We ran scalar-relativistic r2SCAN on an isolated pair of neutral Pd and Ag atoms (lowest electronic state found) and found that its highest occupied molecular orbital energy at a separation of 2.4 Å is -4.94 eV.

When the conversion of adsorbed CH3C(O)NCH2 and adsorbed oxygen into adsorbed CH3C(O)NCH and adsorbed OH on Ir(111) is calculated with optB88-vdW//rev-vdW-DF2 (remark: not checked against measurements), the reaction energy with each species adsorbed separately is 0.53 eV.

We ran rev-vdW-DF2 on F in place of one Si atom in the top plane of the Si/Ti-terminated C54-TiSi2(131) surface (axes a < b < c, F relaxes off the site) (remark: this method missed its lab check on pure metals) and found that its F_Si defect formation energy with chemical potentials fixed by gas-phase HF minus ½ H2 for F and the elemental solid for Si is -1.54 eV and its E_seg (vs. equivalent site 4.6 Å deep, negative when this site is preferred) is -3.44 eV.

When an S atom (bonded to O and 2 Cl, and to Rh of the surface) of intact adsorbed SOCl2 on uncovered (111) face of rhodium (at a coverage of 1.01/nm²) is calculated with r2SCAN ΔSCF on r2SCAN+rVV10 geometries (remark: at best metastable, as a reacted form is lower), the Fermi-referenced S 2p3/2 XPS binding energy calibrated to a single measured peak is 165.34 eV.